First-principles data

With rev-vdW-DF2, we obtain for Ni(CO)$_4$* → Ni(CO)$_3$* + CO* on Al-terminated Ni$_2$Al$_3$(10$\bar{1}$1) (remark: this method missed its lab check) a barrier height from the adsorbed reactant to the transition state of 0.24 eV and a transition-state energy referenced to the vapor-phase reactant of -1.91 eV.

Calculations on intergranular diffusion of tungsten along the Σ5(210)[001] symmetrical tilt boundary of bcc molybdenum with DFT-PBEsol (remark: the same calculation in r2SCAN missed its lab check; may depend on the cell's width) yield an energy of the W_Mo–V_Mo pair relative to the most stable W state there of 0.61 eV.

Calculations on cleavage fracture on (111) planes in tetragonal O2 Ti1 (space group #136) (rutile structure, corrugated cleavage with 0.24 Å interlock, O termination on both fracture faces) with PBEsol on rescaled r2SCAN geometries (remark: not checked against measurements; this cut was chosen for its relaxed work, and a flat one may break fewer bonds) yield an ideal cleavage strength (rigid separation, estimated at the opening where the r2SCAN stress peaks) of 38.4 GPa.

With r2SCAN on r2SCAN+rVV10 geometries, we obtain for HfS$_2$ (P-3m1) with 4.17% Nb substitution for Hf (6.2×10²⁰ cm⁻³) (bulk layered crystal, periodic array of neutral dopants, at the undoped r2SCAN+rVV10 lattice, site symmetry 2/m, no spin-orbit coupling) (remark: not checked against measurements; another form is close in energy, and other methods may prefer it) a lowest majority-spin CBM sublevel shift (doped minus undoped) of -0.688 eV, a lowest majority-spin CBM sublevel spectral weight of 9 %, an energy change from undoped to doped crystal for the second-lowest majority-spin sublevel of the conduction band minimum of -0.263 eV, a second-lowest split CB-edge level spectral weight, majority spin of 33 %, an energy shift with doping of the third-lowest level split from the conduction band edge (majority spin) of 0.070 eV and a share of spectral weight in the third-lowest sublevel of the split CBM, majority spin of 44 %.

Calculations on the etch step *Al + *OH + HF(g) + HF(g) → *Al-F + HF(g) + H2O(g) (HF turning OH into H2O, with a second HF as the proton's relay) on hydroxylated (0001) surface of α-Al$_2$O$_3$ with a bridging OH density of 15.3 nm⁻² (periodic surface cell, 1.37 nm² in area) with ωB97M-V//r2SCAN+rVV10 (remark: not checked against measurements; a barrierless path may exist; a higher saddle may lie on the way; a lower path may exist; a surface atom is also pulled from its site; the saddle covers only a later part of the step) yield an activation barrier relative to the adsorbed state of 1.60 eV and a transition state energy with respect to the separated reactants of 0.14 eV.

With LAK with a full core hole on r2SCAN geometries, we obtain for an O atom (neighbours Ga at 1.87 Å (which has 5 O), In at 2.13 Å (6 O), In at 2.20 Å (6 O), In at 2.31 Å (6 O)) in In-Ga-O in the amorphous phase (In:Ga at. ratio 1:1) (pristine, quenched model 7, 1 eV broadening, energies calibrated against the measured ZnO peak) (remark: such values missed their lab check; a learned potential made the glass) an E$_{onset}$ (O K-edge, σ = 0.25 Mb) of 532.10 eV, a center of gravity of the O K-edge absorption from 528 to 548 eV of 538.77 eV, a position of the 1st of 3 absorption peaks at the O K edge of 533.7 eV, a photon energy of O K-edge absorption peak 2 of 3 of 537.8 eV and an energy of the 3rd of 3 peaks in the O K-edge XAS spectrum of 540.2 eV.

Calculations on an F-atom adlayer on RuAl(100) (Al-terminated) (F areal density 9.8 atoms nm⁻²) with rev-vdW-DF2 (remark: this method missed its lab check on pure metals) yield a mean adsorption energy per F atom, F taken from gaseous HF minus ½ H$_2$, negative if exothermic of -1.73 eV.

With CCSD(T)//ωB97X-D3(BJ), we obtain for the gas-phase ligand exchange Al(CH$_3$)F$_2$ + Al(CH$_3$)$_3$ → 2 Al(CH$_3$)$_2$F (remark: not checked against measurements) a H(products) − H(reactants) at 298 K of -11.5 kJ/mol.

Calculations on the Σ9 (221)[1$\bar{1}$0] symmetric tilt GB in fcc Al with substitutional Ga (80-site bicrystal (narrowest width 5.6 Å, GBs 14 Å apart) with one Ga per 0.48 nm² of GB, stretched normal to the GB plane at 0 K with the lateral cell vectors frozen, strain defined with respect to the clean GB cell's length) with DFT-r2SCAN (remark: not fully relaxed) yield a largest inscribed sphere radius at 21% strain, with atoms treated as points of 3.0 Å and a largest lateral slip between neighbouring atoms at 21% strain of 0.7 Å.

Calculations on a defect pair of a N monovacancy and substitutional Ga on the Al site (VN–GaAl) in Al1 N1 (charge -2, spin 1/2, about Cs symmetry, nucleus: N with 4 Al at 1.88 to 2.01 Å, 2.01 Å from the atom with the most spin, mean of 2 alike) with DFT-HSE06 yield a p contribution to the site's PAW-sphere spin magnetisation of 0.017 electrons.

Calculations on Mg-substituted rocksalt BaO (2 Mg_Ba per 16-f.u. cell) (one special quasirandom structure, stress-free, monoclinic Cm) with HSE06 on r2SCAN+rVV10 geometries (remark: not checked against measurements) yield a calculated E$_g$ of 3.8 eV.

Calculations on a surface Ga atom (bonded to 3 As, and to O of the adsorbate; 0.5 Å below the adsorbate-free surface's top heavy atom) beside intact adsorbed H2O on bare GaAs(110) (coverage 0.74 per nm²) with PBEsol ΔSCF on r2SCAN+rVV10 geometries (remark: its lab check passed, but had no case like this; its calibration, in a metal, may not carry over) yield a Ga 2p3/2 BE (vs. E$_{vac}$ of the adsorbate-free surface, one-point calibration to experiment) of 1121.85 eV.

With RPBE on rescaled r2SCAN geometries, we obtain for a free-standing 1.48 nm thick (11-20) film of Pd2Al3 (space group P-3m1) (7 atomic layers, 300 K, current along [1-100]) (remark: not checked against measurements) a ballistic electrical conductance per unit width with a rigid -0.2 eV shift of the Fermi level of 9.85 G₀/nm, a ballistic electrical conductance per unit width with a rigid -0.1 eV shift of the Fermi level of 10.2 G₀/nm, a ballistic electrical conductance per unit width with a rigid +0.1 eV shift of the Fermi level of 9.49 G₀/nm and a ballistic electrical conductance per unit width with a rigid +0.2 eV shift of the Fermi level of 9.68 G₀/nm.

Calculations on the reaction Zn(C2H5)Cl* → ZnCl* + C2H5* on Ir(111) with optB88-vdW//rev-vdW-DF2 (remark: this method puts whole depositions too far uphill; a bond is so stretched that an adsorbate may be little more than its pieces) yield an energy change of the surface reaction, each species adsorbed on its own of -0.62 eV.

Calculations on Pt(111) with adsorbed cyclo-CH$_2$CH$_2$CH$_2$CH$_2$CH$_2$CH$_2$CH$_2$CH$_2$ with r2SCAN+rVV10//rev-vdW-DF2 (remark: the same calculation in rev-vdW-DF2 missed its lab check) yield a ΔE$_{ads}$ (negative for stable adsorption) of -1.08 eV and a formation energy (reference species: CH$_4$(g), H$_2$(g)) of 5.11 eV.

With DFT-r2SCAN, we obtain for an O atom (bonded to 2 In and 2 Zn; 3.81 Å from the defect) at interstitial H (charge +1; as a hydroxyl; nearest metals Zn at 2.4 Å, In at 2.5 Å, In at 2.6 Å, In at 2.7 Å and Zn at 2.8 Å) in In-Zn-O in the amorphous phase (In:Zn at. ratio 2:1) (remark: not checked against measurements; a learned potential made the glass; without the cell's charged background, about 0.2 eV higher per unit of positive charge; with the core hole its sign may differ) an initial-state oxygen 1s core-electron binding energy minus its mean value in the film without defects of 0.32 eV and a ΔE$_B$(O 1s, initial state) with respect to the same site in the defect-free cell of 0.10 eV.